Simulation summary

formula & space group & case & functional & remark & result & expt. \\
\hline
Al$_6$Ta$_2$W$_3$ & #38 & - & EAM (force field) & doubtful: it relaxed to a cell whose proportions differ from the given one's by over 8% & volume 17.7 A^3/atom & - \\
Bi$_2$O$_6$U & #164 & (11$\bar{2}$0) face, t$_{film}$ = 5.8 Å & DFT-HSE06 & - & theoretical smallest valence-to-conduction band gap at the same k-point 3.624 eV & - \\
LaPdNiSb2 & P4/nmm & (100) surface, 6.8 Å film & DFT-PBEsol & doubtful & electronic density of states near the Fermi level (within about 0.2 eV) 0.555 states/eV per atom & - \\
InIrO$_4$ & #13 & (001) face, t$_{film}$ = 10.6 Å & SCAN+rVV10 & - & electronic density of states near the Fermi level (within about 0.2 eV) 0.583 states/eV per atom & - \\
BaCaZnAs2 & Cmc21 & (110) surface, 12.5 Å film & HSEsol & - & theoretical electronic band gap 1.42 eV & - \\
PSZr & #129 & (100) face, t$_{film}$ = 7.1 Å & DFT-PBEsol & - & electron affinity 4.93 eV & - \\
CsPbBr3 & R-3c & Ga substituting for Pb, 1 in 6 & DFT-HSE06 & doubtful: it includes the strain energy of another functional's geometry & substitutional energy 1.39 eV & - \\
BCr & #63 & (100) face, t$_{film}$ = 4.3 Å & DFT-HSE06 & - & workfunction 4.38 eV & BCr (Cmcm): work function 3.03 eV (298 K) \\